Simulation summary

Q: What does HSE06 on r2SCAN geometries give for an O atom (bonded to 2 In and 2 Zn at 1.98 to 2.20 Å) in a-InGaZnO4 (low density, 5.53 g/cc) (defect-free, melt-quenched sample 7) (remark: such values missed their lab check; a learned potential made the glass)?
A: The nuclear quadrupole coupling constant C_Q of ¹⁷O is 1.25 MHz.